Formula	Symmetry	Method	Mean La Bader volume [Å^3]	Mean Rh Bader volume [Å^3]	Mean Pt Bader volume [Å^3]
PtRh$_3$La$_4$	Pmm2	DFT (r2SCAN)	22.0	25.5	27.7